Q: What does HSE06-D3(BJ)//r2SCAN+rVV10 give for gaseous AlBr3 (remark: only r2SCAN+rVV10 has a lab check's verdict)?
A: The dimerisation energy (per dimer, negative if bound) is -1.35 eV.

Q: What does RPBE//r2SCAN+rVV10 give for gaseous GaFBr2 (remark: only r2SCAN+rVV10 has a lab check's verdict)?
A: The dimerisation energy (per dimer, negative if bound) is -0.95 eV.

Q: What does rev-vdW-DF2//r2SCAN+rVV10 give for gaseous InCl3 (remark: only r2SCAN+rVV10 has a lab check's verdict)?
A: The dimerisation energy (per dimer, negative if bound) is -1.16 eV.